Computed values

With SevenNet-0 (machine-learned potential), we obtain for PbSn3Se8 (Cmmm) (remark: doubtful: it relaxed to a cell whose proportions differ from the given one's by over 8%) an E_f of -0.15 eV per atom.

With SCAN, we obtain for Pb2ZrTiO6 (Pmm2) (remark: doubtful: it includes the strain energy of another functional's geometry) an E_f of -2.69 eV per atom.